Simulation summary

rigid-ion Morse (force field) run on SrCaTi2O6 in Cmcm, -2.25% biaxial strain in the (010) plane finished: strain energy Es = 9.355 meV atom⁻¹, average of the two in-plane principal stresses (tension taken as positive) = -5.735 GPa